{"compound": "SnSi₃", "space_group": "R3̄m, no. 166", "system": "+1.5% biaxial strain in the (0001) plane", "method": "HSE12s", "theoretical smallest direct gap [eV]": 0.713, "energy relative to the unstrained cell [meV/atom]": 5.888, "mean in-plane stress, positive in tension [GPa]": 2.626}